First-principles data

Calculations on the neutral Se vacancy (V_Se) (site 2 of 3) in a sheet of In4S2Se3Te (20-atom simulation cell) with r²SCAN+SOC yield a calculated widest gap near the Fermi level of 0.813 eV and a calculated gap between filled and empty levels of 0.813 eV.
Calculations on a H-for-O substitution (H_O) (4-fold site) in high-pressure clinoenstatite (MgSiO3) (space group C2/c) (1-in-24 replacement) with DD-r²SCANH (remark: doubtful) yield a calculated widest gap near the Fermi level of 4.425 eV. Experimentally, undoped MgSiO3 (enstatite, Pbca) has a band gap of 8.8 eV (300 K, normal-incidence specular reflectance).
With DFT-PBEsol, we obtain for Ba3Mn3Zn3Se8S (space group C2/m) (near pair) (remark: not the ground state) a calculated widest gap near the Fermi level of 0.284 eV and a calculated gap between filled and empty levels of 0.284 eV.
Calculations on a neutral interstitial O atom (O_i) in Na2Al2SSe3 (space group C2) (48-atom simulation cell) with hybrid DFT (HSE06) yield a calculated widest gap near the Fermi level of 3.659 eV and a calculated gap between filled and empty levels of 3.659 eV.
With hybrid DFT (HSE06), we obtain for Ca substituting for Ba in Ba2LaRuO6 (space group R-3) (1 in 6) (remark: not the ground state) a calculated widest gap near the Fermi level of 2.287 eV, a calculated gap between filled and empty levels of 2.287 eV, a net spin moment of the cell of 9 μB and a largest spin moment on one atom of 1.898 μB.
With HISS, we obtain for a P-for-Se substitution (P_Se) (next to 1 Mn and 2 Pt) in a sheet of MnPt2Se6 (1-in-18 replacement) a calculated widest gap near the Fermi level of 0.724 eV, a calculated gap between filled and empty levels of 0.724 eV, a net spin moment of the cell of 10 μB and a largest spin moment on one atom of 3.999 μB.
Calculations on WAlO4 (space group C2/m) with r²SCAN+D3(BJ) yield a calculated widest gap near the Fermi level of 1.413 eV and a calculated gap between filled and empty levels of 1.413 eV.
Calculations on LiZn2GaS4 (space group I-42m) with hybrid DFT (HSE06) yield a calculated widest gap near the Fermi level of 3.739 eV and a calculated gap between filled and empty levels of 3.739 eV.
With B1WC, we obtain for a neutral S vacancy (site 1 of 4) in Sn3PtS6Te2 (space group Cm) (24-atom cell) (remark: doubtful) a calculated widest gap near the Fermi level of 0.621 eV and a calculated gap between filled and empty levels of 0.621 eV.
With SOGGA11, we obtain for a neutral In antisite on the Ga site (In_Ga) (site 4 of 5) in InGa5Al2P8 (space group Pm) (32-atom simulation cell) a calculated widest gap near the Fermi level of 0.895 eV and a calculated gap between filled and empty levels of 0.895 eV.
With N12, we obtain for Ge substituting for Si (site 1 of 2) in MgCdSi2P4 (space group I-4) (1 in 8) a calculated widest gap near the Fermi level of 1.593 eV and a calculated gap between filled and empty levels of 1.593 eV.
With HSEsol, we obtain for a Re-for-P substitution (Re_P) in CuPN2 (space group I-42d) (1-in-10 replacement) a calculated widest gap near the Fermi level of 1.359 eV and a calculated gap between filled and empty levels of 1.359 eV.